Simulation summary

Task: estimate the DFT-LDA result for WGeAs (C2/m, no. 12).
Answer: shear modulus 116 GPa and Young's modulus 284 GPa

Q: What does r²SCAN give for NiZnSb2 (P-3m1, no. 164)?
A: The shear modulus is 40 GPa and the Young's modulus is 103 GPa.

Task: estimate the r2SCAN+rVV10 result for Ga2Si2O7 (P21/c).
Answer: shear modulus 72 GPa and Young's modulus 182 GPa

Task: estimate the r²SCAN result for Ca2PI (R-3m).
Answer: shear modulus 24 GPa and Young's modulus 58 GPa